- Pt (platinum) (Fm-3m, No. 225), O adatom on the (111) surface, vicinal (332) face without reconstruction, 12.8 Å terraces separated by close-packed B ledges (triangular microfacets), one oxygen atom per 8.3 Å of ledge, O occupying an hcp hollow at the ledge and bonding to 1 ledge and 2 terrace Pt: PBEsol (remark: not checked against measurements; on a coarse k-mesh; may be a saddle) E − E(most stable step site) 0.46 eV
- Ag (silver) (Fm-3m, No. 225), S adatom on the (111) surface, unreconstructed vicinal (332), close-packed B-type steps (triangular microfacet), terrace width 13.2 Å, one S per 8.6 Å of step length, S at a step site bound to 1 step-edge, 1 terrace and 2 step-foot Ag: PBEsol (remark: not checked against measurements; on a coarse k-mesh; may be a saddle) E − E(most stable step site) 0.32 eV
- Mo (Im-3m), adsorbed atomic N on the (110) surface, unreconstructed, with the step along [1-11], on the vicinal (5 4 -1) surface with terraces 11.5 Å wide, one N per 8.1 Å of step, with N at the step, bonded to 2 Mo of the terrace and 1 Mo of the step's foot: PBEsol (remark: not checked against measurements; on a coarse k-mesh; may be a saddle) E − E(most stable step site) 0.27 eV
- Cu (copper) (Fm-3m, No. 225), F adatom on the (111) surface, surface: unreconstructed (557), step type: A, terrace width: 12.4 Å, step length per F: 7.6 Å, site: hcp hollow at step, coordination: 2 Cu (terrace) + 1 Cu (step foot): PBEsol (remark: not checked against measurements; on a coarse k-mesh; may be a saddle) E − E(most stable step site) 0.54 eV